First-principles data

* beta-silicon nitride, Hf-Hf pair (Hf_Si–Hf_Si), charge -1, spin 1/2, about C1 symmetry, nucleus: Si with 4 N at 1.67 to 1.76 Å, 2.99 Å from the atom with the most spin: hybrid DFT (HSE06) (remark: the isotropic part lacks core polarization) ²⁹Si principal hyperfine coupling constant (smallest in magnitude) -10.7 MHz, ²⁹Si A-tensor principal component of second-largest magnitude -11.1 MHz, silicon-29 hyperfine interaction along the principal axis of strongest coupling -12.1 MHz
* diamond cubic Si in Fd-3m, Au on Si's site next to Ga on Si's site, charge 0, spin 1, about C3v symmetry, nucleus: Si with 3 Si at 2.34 to 2.37 Å and 1 Ga at 2.39 Å, 4.01 Å from the atom with the most spin, mean of 3 alike: hybrid DFT (HSE06) (remark: the ground state is unsure; the isotropic part lacks core polarization) ²⁹Si principal hyperfine coupling constant (smallest in magnitude) -4.51 MHz, ²⁹Si A-tensor principal component of second-largest magnitude -4.63 MHz, silicon-29 hyperfine interaction along the principal axis of strongest coupling -10.4 MHz
* α-quartz SiO2 in P3221, Hf on Si's site next to interstitial Li, charge 0, spin 1/2, about C2 symmetry, nucleus: Si with 4 O at 1.60 to 1.63 Å, 3.17 Å from the atom with the most spin, mean of 2 alike: hybrid DFT (HSE06) (remark: this charge is never the stable one; the isotropic part lacks core polarization) ²⁹Si principal hyperfine coupling constant (smallest in magnitude) 1.45 MHz, ²⁹Si A-tensor principal component of second-largest magnitude 1.84 MHz, silicon-29 hyperfine interaction along the principal axis of strongest coupling 2.36 MHz
* 3C-SiC in F-43m, vanadium (V, which isn't a vacancy) on Si's site, 3C polytype, charge -1, spin 1, about Td symmetry, nucleus: Si with 4 C at 1.85 to 1.90 Å, 3.09 Å from the atom with the most spin, mean of 12 alike: hybrid DFT (HSE06) (remark: the isotropic part lacks core polarization) ²⁹Si principal hyperfine coupling constant (smallest in magnitude) -14.2 MHz, ²⁹Si A-tensor principal component of second-largest magnitude -14.4 MHz, silicon-29 hyperfine interaction along the principal axis of strongest coupling -16.8 MHz
* hafnium silicate in I41/amd, Al-H pair (Al_Si–H_i), charge -1, spin 1/2, about C1 symmetry, nucleus: Si with 4 O at 1.63 to 1.64 Å, 1.95 Å from the atom with the most spin: hybrid DFT (HSE06) (remark: this charge is never the stable one; the isotropic part lacks core polarization) ²⁹Si principal hyperfine coupling constant (smallest in magnitude) 21.9 MHz, ²⁹Si A-tensor principal component of second-largest magnitude 26.5 MHz, silicon-29 hyperfine interaction along the principal axis of strongest coupling 27.0 MHz
* zircon-type ZrSiO4, P-vacancy pair (P_Si–v_Si), charge 0, spin 1/2, about Cs symmetry, nucleus: Si with 4 O at 1.62 to 1.64 Å, 3.38 Å from the atom with the most spin: hybrid DFT (HSE06) (remark: the isotropic part lacks core polarization) ²⁹Si principal hyperfine coupling constant (smallest in magnitude) -0.51 MHz, ²⁹Si A-tensor principal component of second-largest magnitude 0.56 MHz, silicon-29 hyperfine interaction along the principal axis of strongest coupling 0.67 MHz
* zinc-blende SiGe in F-43m, Ni on Si's site, an ordered alloy, charge +1, spin 1/2, about C3v symmetry, nucleus: Si with 4 Ge at 2.40 to 2.41 Å, 3.91 Å from the atom with the most spin, mean of 3 alike: hybrid DFT (HSE06) (remark: sensitive to the k-mesh; rough, as it's sensitive to the k-mesh; the isotropic part lacks core polarization) ²⁹Si principal hyperfine coupling constant (smallest in magnitude) -5.39 MHz, ²⁹Si A-tensor principal component of second-largest magnitude -6.20 MHz, silicon-29 hyperfine interaction along the principal axis of strongest coupling -12.3 MHz